Simulation summary

According to r2SCAN meta-GGA, a nanosheet of FeTa2S6 (space group No. 12) (1 layer) (remark: doubtful) has a work function of 5.50 eV.